Calculated properties

- Pr2AuP3 [Pnma]: r²SCAN electrons per atom (filled shells, Pr 5d) 2.1, band centre from the Fermi level (filled shells, Pr 5d) -3.37 eV, electrons per atom (filled shells, Au 5d) 9.5, band centre from the Fermi level (filled shells, Au 5d) -5.34 eV, electrons per atom (filled shells, P 3p) 3.8, band centre from the Fermi level (filled shells, P 3p) -3.42 eV
- Ca3Bi2O [Cmcm]: r²SCAN+rVV10 shear modulus 25.9 GPa, Young's modulus 65.2 GPa, Poisson ratio 0.26, density 5.83 g/cm³, hydrostatic bulk modulus 45.4 GPa, universal anisotropy index 0.40
- cesium lithium chromate (CsLiCrO4) [P2_1/c]: r²SCAN mean Bader basin volume (Cs) 36.0 Å³, mean Bader basin volume (Li) 3.1 Å³, mean Bader basin volume (Cr) 7.2 Å³, mean Bader basin volume (O) 18.2 Å³
- CoPd2Pt5 [I4/mmm]: r²SCAN states at the Fermi level per eV per atom of its element (Co 3d) 0.54, states at the Fermi level per eV per atom of its element (Pd 4d) 1.07, states at the Fermi level per eV per atom of its element (Pt 5d) 1.05
- VO2 [P-1]: r²SCAN+U shifted to the HSE06 gap calculated onset above band gap 0.08 eV, onset of direct absorption at 10 per μm 2.74 eV, direct absorption at 589 nm 0.00 per μm, efficiency of an ideal solar cell 0.5 μm thick by direct absorption 12.3 %
- TiTaO4 [P2_1/c]: r²SCAN+U gap slope with pressure -21.6 meV/GPa, calculated gap slope with log volume 4.88 eV, calculated least direct gap slope with log volume 3.97 eV, log moment slope with log volume 0.33, hydrostatic bulk modulus 226 GPa
- bismuth ferrite (BiFeO3) [C2/m]: r²SCAN+U mean Bader basin volume (Bi) 17.6 Å³, mean Bader basin volume (Fe) 7.6 Å³, mean Bader basin volume (O) 12.1 Å³
- FrDyCdSe3 [Cmcm]: r²SCAN+rVV10 formation energy -1.59 eV per atom
- Li2Ni3AsO8 [R-3]: r²SCAN+U shifted to the HSE06 gap refractive index at long wavelengths 2.29, electronic permittivity 5.24, refractive index at 589 nm 2.51, birefringence at long wavelengths 0.069, birefringence at 589 nm 0.150, onset of direct absorption at 1 per μm 2.60 eV
- TaNb2Ru3 [Pmma]: r²SCAN calculated band gap with spin-orbit coupling 0.00 eV
- Ta4FePt [P4/mcc]: r²SCAN calculated band gap 0.00 eV
- K3Ca2H7 [I4/mmm]: r²SCAN hole mass (in the ab plane) 7.5 m_e, hole mass (along c) 14 m_e